DFT results

[LDA] ordered Mg₀.₅Cd₀.₅Te (space group R3m, #160), Ag_Mg center (site 1 of 2), 1-in-8 replacement (remark: doubtful: it includes the strain energy of another functional's geometry): energy of substitution = 2.43 eV
[HSE06] HgCdOSe (space group Pca2₁, #29), (1 0 0) slab, 10.0 Å thick film: CBM depth below vacuum = 4.81 eV
[HSE06] InGaWO6 (space group P-421m): calculated direct band gap = 3.035 eV
[GGA-PBEsol] gadolinium zirconium oxide (Gd₂ZrO₅) (space group Cmcm, #63), (0 0 1) slab, 16.3 Å thick film: average nearest-neighbour interatomic distance = 2.115 Å, slab thickness between the outermost nuclei = 14.47 Å, shortest interatomic distance = 1.976 Å
[LDA] palladium selenide (Pd₅Se) (space group C2/m, #12), (1 0 0) slab, 3.8 Å thick film: electronic DOS in a window of about ±0.2 eV centered on the Fermi energy = 1.485 states/eV per atom
[r²SCAN] intermetallic MoPt₃Cu₂ (space group P4/mmm, #123), (1 1 0) slab, 11.7 Å thick film: work function Φ = 5.04 eV
[LDA] Mg₂SbAsSe₆ (space group R3, #146) (remark: doubtful): m_h* (harmonic average over directions) = 0.407 mₑ
[r²SCAN] cesium palladium sulfide (Cs₂PdS₂) (space group Immm, #71), (0 1 0) slab, 7.4 Å thick film: CBM depth below vacuum = 2.12 eV